Simulation summary

HgBiOS in No. 5 was studied in r²SCAN, where its calculated VBM–CBM gap equals 2.0 eV.

Ti2V2C3 (titanium vanadium carbide) in No. 139 was studied in HSE06, where its calculated VBM–CBM gap equals 0.0 eV.